Computed values

Q: What does optB88-vdW//rev-vdW-DF2 give for decomposition of adsorbed SiF3N(CH3)2 to adsorbed N(CH3)2 and adsorbed SiF3 on Ni/Si-terminated NiSi(111) (remark: the same calculation in rev-vdW-DF2 missed its lab check)?
A: The forward activation barrier from the adsorbed reactant is 0.19 eV and the E_a,app (from the gas-phase reactant) is -0.53 eV.

Task: estimate the r²SCAN+rVV10//rev-vdW-DF2 result for CCCCC(a) → CCCC(a) + C(a) on the ruthenium (0001) surface (remark: the same calculation in rev-vdW-DF2 missed its lab check).
Answer: forward activation barrier from the adsorbed reactant 1.03 eV